Calculated properties

elementary step CH3CH2OH* ⟶ CH2CH2OH* + H* on a Ru(0001) surface precovered with 2,4-dimethylpentadienyl (C7H11) at 1.3 nm⁻², 1.59 nm² cell, dmpd: 2,4-dimethylpentadienyl
functional: harmonic transition-state theory on RPBE//rev-vdW-DF2
remark: the reactant is unbound in this method, so this means little
200 °C forward rate constant, log10(k/s⁻¹): 3.1
300 °C forward rate constant, log10(k/s⁻¹): 4.7
400 °C forward rate constant, log10(k/s⁻¹): 5.8

gaseous butyrolactone, name: γ-butyrolactone
functional: binary-encounter-Bethe (BEB) theory on G0W0 levels//ωB97X-D3(BJ)
remark: not checked against measurements
Maxwell-averaged electron ionisation rate coefficient ⟨σv⟩ at Te = 2 eV: 1.4e-16 m³/s
Maxwell-averaged electron ionisation rate coefficient ⟨σv⟩ at Te = 3 eV: 1.4e-15 m³/s
Maxwell-averaged electron ionisation rate coefficient ⟨σv⟩ at Te = 5 eV: 1.2e-14 m³/s
Maxwell-averaged electron ionisation rate coefficient ⟨σv⟩ at Te = 10 eV: 7.1e-14 m³/s